formula	system	functional	average number of H-bonds donated to outer-shell waters	average hydrogen-bond number ⟨N$_{HB}$⟩ (donor: outer waters, acceptor: solute)
C$_6$H$_8$NO$_6$⁻ in water	singlet, protonated at amine N and carboxyl O; ligand, in any protonation state: nitrilotriacetate	B3LYP-D4/C-PCM with 12 explicit outer waters	1	8
aqueous H3PO4	singlet, protonated at phosphoryl O ×3; ligand, in any protonation state: phosphate	B3LYP-D4/C-PCM with 12 explicit outer waters	3	4
aqueous C6H7NO6²⁻	singlet, protonated at amine N; ligand, in any protonation state: nitrilotriacetate	B3LYP-D4/C-PCM with 12 explicit outer waters	0.0	10.7